Within r²SCAN with half a core hole, an O atom (neighbours Ga at 1.84 Å (which has 5 O), Ga at 1.87 Å (5 O), In at 2.09 Å (4 O)) in amorphous InGaZnO<sub>4</sub> with a low mass density of 4.75 g cm⁻³ (defect-free, quenched sample 7, 1 eV broadening, energy scale calibrated to ZnO's measured peak) (remark: such values missed their lab check; a learned potential made the glass) is found to have an O K-edge absorption threshold (taken at a cross-section of 0.25 Mb) of 532.03 eV, a centroid energy of the O K-edge absorption spectrum between 528 and 548 eV of 539.47 eV, an O K-edge XAS peak position (1st of 3 peaks) of 535.2 eV, an energy of the 2nd of 3 peaks in the O K-edge XANES of 539.8 eV and a photon energy at the 3rd of 3 O K-edge absorption maxima of 544.9 eV.